Computed values

[PET-OMAD-S (machine-learned potential)] zircon LuVO₄: mean lattice thermal conductivity at 300 K = 3.146 W/(m K), lattice thermal conductivity across the c axis at 300 K = 2.759 W/(m K), lattice thermal conductivity along the c axis at 300 K = 3.921 W/(m K), mean lattice thermal conductivity at 300 K with a single isotope of each element = 3.150 W/(m K); vs measured: thermal conductivity = 7.5 W/(m K) (single crystal, along a, undoped, approximate literature average), thermal conductivity = 9.77 W/(m K) (zircon type, along c)
[PBEsol] AgMnInSe3 in P1: density = 5.504 g/cm³, mean distance to the nearest neighbour = 2.505 Å, lattice constant a = 4.169 Å, lattice constant b = 5.934 Å, lattice constant c = 7.233 Å, mean distance from the Se site to its 4 nearest neighbours = 2.564 Å